Simulation summary

According to PBEsol, TiSnS3Se (Imm2) has a Debye temperature (elastic) of 263.2 K.
According to HSE06, YSc3Al2N6 (Cm) has a Debye temperature (elastic) of 812.5 K.